{"formula": "ordered Mg0.5Cd0.5S", "sg": "P3m1, no. 156", "case": "neutral vacancy on the Cd sublattice, 36-atom supercell", "xc": "DFT (r2SCAN)", "total magnetization of the cell [μ_B]": 2, "highest spin moment of any atom [μ_B]": 0.276}
{"formula": "ordered Hf0.25Zr0.75O2", "sg": "I-42m, no. 121", "case": "Y replacing Zr (site 1 of 2), substituted fraction x = 1/12", "xc": "DFT (r2SCAN)", "total magnetization of the cell [μ_B]": 1, "highest spin moment of any atom [μ_B]": 0.060}
{"formula": "ZnCo2S4", "sg": "I41/amd", "case": "Li substituting for Zn, 1 in 4", "xc": "DFT (LDA)", "remark": "doubtful", "total magnetization of the cell [μ_B]": 0.056, "highest spin moment of any atom [μ_B]": 0.004}
{"formula": "ScZnAlO4", "sg": "R3m", "case": "In substituting for Zn, under -3% of biaxial strain in the (0001) plane (on the ordered crystal's own axes), 1 in 4", "xc": "DFT-PBE", "remark": "doubtful", "total magnetization of the cell [μ_B]": 0.124, "highest spin moment of any atom [μ_B]": 0.026}
{"formula": "hexagonal LaCl3", "case": "Se replacing Cl, substituted fraction x = 1/18", "xc": "DFT-PBEsol", "total magnetization of the cell [μ_B]": 1, "highest spin moment of any atom [μ_B]": 0.828}
{"formula": "Mo4SeS3Te4", "case": "neutral vacancy on the Mo sublattice (next to 3 S and 3 Te) in a sheet, 36-atom supercell", "xc": "DFT-PBEsol", "remark": "doubtful: the moment doesn't fit the electron count, so bands are partly filled on this k-mesh", "total magnetization of the cell [μ_B]": 1.396, "highest spin moment of any atom [μ_B]": 0.071}
{"formula": "TiSnS2Se2", "sg": "P3m1, no. 156", "case": "neutral interstitial Cu, 24-atom supercell", "xc": "hybrid DFT (HSE06)", "remark": "doubtful", "total magnetization of the cell [μ_B]": 0.500, "highest spin moment of any atom [μ_B]": 0.164}
{"formula": "BaTiSe2H2", "sg": "Pmm2, no. 25", "case": "P replacing Se (6-fold site), substituted fraction x = 1/8", "xc": "DFT-PBE", "remark": "doubtful", "total magnetization of the cell [μ_B]": 0.999}
{"formula": "zincblende AlAs", "case": "Si replacing Al, substituted fraction x = 1/16", "xc": "DFT (r2SCAN)", "remark": "doubtful: the moment doesn't fit the electron count, so bands are partly filled on this k-mesh", "total magnetization of the cell [μ_B]": 0.636, "highest spin moment of any atom [μ_B]": 0.054}
{"formula": "β-MgCl2", "sg": "P-3m1", "case": "neutral Mg vacancy, under +1% of biaxial strain in the (0001) plane, 72-atom cell", "xc": "rVV10", "total magnetization of the cell [μ_B]": 2, "highest spin moment of any atom [μ_B]": 0.222}
{"formula": "Ga4Se3S", "sg": "P3m1", "case": "neutral Ga-on-S antisite, under -2.4% of biaxial strain in the (0001) plane, 32-atom cell", "xc": "PBE+D4", "remark": "doubtful: the moment doesn't fit the electron count, so bands are partly filled on this k-mesh", "total magnetization of the cell [μ_B]": 0.776, "highest spin moment of any atom [μ_B]": 0.260}
{"formula": "GaBP2", "sg": "R3m, no. 160", "case": "neutral interstitial Cu, in-plane biaxial strain of +1%, (0001) orientation (pseudocubic {111}), 28-atom simulation cell", "xc": "DFT-PBEsol", "remark": "doubtful", "total magnetization of the cell [μ_B]": 0.002, "highest spin moment of any atom [μ_B]": 0.000}
{"formula": "Cs2SnBrI5", "sg": "I4mm, no. 107", "case": "neutral vacancy on the I sublattice (site 2 of 2), 36-atom supercell", "xc": "DFT-PBEsol", "remark": "doubtful", "total magnetization of the cell [μ_B]": 0.267, "highest spin moment of any atom [μ_B]": 0.038}
{"formula": "alpha-Ga2O3", "sg": "R-3c, no. 167", "case": "neutral vacancy on the Ga sublattice, 40-atom supercell", "xc": "DFT-PBEsol", "total magnetization of the cell [μ_B]": 3, "highest spin moment of any atom [μ_B]": 0.255}
{"formula": "Mg6S5Se", "sg": "P3m1, no. 156", "case": "Sb replacing Se, substituted fraction x = 1/4", "xc": "DFT-PBE", "remark": "doubtful: the moment doesn't fit the electron count, so bands are partly filled on this k-mesh", "total magnetization of the cell [μ_B]": 0.778, "highest spin moment of any atom [μ_B]": 0.438}
{"formula": "ordered W0.5Mo0.5S2", "sg": "P-6m2, no. 187", "case": "As replacing S (next to 3 W), 6.25% As doping, -3% biaxial strain in the (0001) plane", "xc": "HSEsol", "remark": "doubtful", "total magnetization of the cell [μ_B]": 0.500, "highest spin moment of any atom [μ_B]": 0.095}
{"formula": "wolframite InTaO4", "sg": "P2/c, no. 13", "case": "neutral antisite In on the Ta sublattice, 24-atom supercell", "xc": "DFT (r2SCAN)", "total magnetization of the cell [μ_B]": 2, "highest spin moment of any atom [μ_B]": 0.462}
{"formula": "ordered Zr0.5Ti0.5O2", "sg": "P2/c, no. 13", "case": "vanadium replacing Zr, substituted fraction x = 1/6", "xc": "RPBE+U", "total magnetization of the cell [μ_B]": 1, "highest spin moment of any atom [μ_B]": 1.023}
{"formula": "KCrAs2S7", "sg": "C2, no. 5", "case": "Te replacing S (site 1 of 4), substituted fraction x = 1/21", "xc": "DFT-PBEsol", "total magnetization of the cell [μ_B]": 8.998, "highest spin moment of any atom [μ_B]": 2.677}
{"formula": "GaAl5N6", "sg": "P31m, no. 157", "case": "Mg replacing Al (site 1 of 2), substituted fraction x = 1/15", "xc": "DFT-PBE", "total magnetization of the cell [μ_B]": 0.925, "highest spin moment of any atom [μ_B]": 0.123}
{"formula": "TiO2", "sg": "P6_222, no. 180", "case": "Yb replacing Ti, substituted fraction x = 1/9", "xc": "DFT-PBEsol", "total magnetization of the cell [μ_B]": 2, "highest spin moment of any atom [μ_B]": 0.943}
{"formula": "Ga2S2Te", "sg": "I4_1md, no. 109", "case": "Ge replacing Ga, substituted fraction x = 1/12", "xc": "DFT (r2SCAN)", "total magnetization of the cell [μ_B]": 1, "highest spin moment of any atom [μ_B]": 0.186}
{"formula": "ordered Ge0.25Si0.75O2", "sg": "C2, no. 5", "case": "neutral vacancy on the Si sublattice (site 2 of 2), 24-atom supercell", "xc": "DFT-PBE", "total magnetization of the cell [μ_B]": 3.999, "highest spin moment of any atom [μ_B]": 0.796}
{"formula": "ordered Hf0.5Ti0.5O2", "sg": "Pmc2_1, no. 26", "case": "N replacing O (next to 2 Ti), 12.5% N substitution", "xc": "DFT (r2SCAN)", "total magnetization of the cell [μ_B]": 1, "highest spin moment of any atom [μ_B]": 0.565}
{"formula": "Al6PAs5", "sg": "Pm, no. 6", "case": "neutral antisite As on the Al sublattice (site 5 of 6), 24-atom supercell", "xc": "HSE03", "total magnetization of the cell [μ_B]": 0.000, "highest spin moment of any atom [μ_B]": 0.000}
{"formula": "PbS", "sg": "P6_3mc, no. 186", "case": "Sb replacing S, substituted fraction x = 1/18", "xc": "DFT (LDA)", "remark": "doubtful", "total magnetization of the cell [μ_B]": 0.242, "highest spin moment of any atom [μ_B]": 0.042}
{"formula": "coesite (SiO2)", "case": "Al replacing Si (site 2 of 2), substituted fraction x = 1/8", "xc": "revPBE+D3(BJ)", "total magnetization of the cell [μ_B]": 1, "highest spin moment of any atom [μ_B]": 0.243}
{"formula": "zincblende BP", "sg": "F-43m, no. 216", "case": "Be replacing B, substituted fraction x = 1/27", "xc": "DFT (LDA)", "remark": "doubtful", "total magnetization of the cell [μ_B]": 0.000, "highest spin moment of any atom [μ_B]": 0.000}
{"formula": "Lu2FeAl3", "sg": "R-3m, no. 166", "case": "neutral vacancy on the Lu sublattice, 24-atom supercell", "xc": "DFT (r2SCAN)", "remark": "doubtful", "total magnetization of the cell [μ_B]": 9.286}
{"formula": "tetradymite-type Sb2SeTe2", "sg": "R-3m, no. 166", "case": "Ti replacing Sb, 3.85% Ti substitution", "xc": "PBE+D3(BJ)", "remark": "doubtful: the moment doesn't fit the electron count, so bands are partly filled on this k-mesh", "total magnetization of the cell [μ_B]": 0.750, "highest spin moment of any atom [μ_B]": 0.550}
{"formula": "WMo3S4Se4", "sg": "Cm, no. 8", "case": "vanadium replacing Mo (site 3 of 3), 8.33% V substitution", "xc": "DFT (LDA)", "remark": "doubtful", "total magnetization of the cell [μ_B]": 0.016, "highest spin moment of any atom [μ_B]": 0.002}
{"formula": "HfSnS4", "sg": "P3m1, no. 156", "case": "neutral vacancy on the S sublattice (site 3 of 4), 24-atom supercell", "xc": "DFT (LDA)", "remark": "doubtful: the moment doesn't fit the electron count, so bands are partly filled on this k-mesh", "total magnetization of the cell [μ_B]": 1.008, "highest spin moment of any atom [μ_B]": 0.243}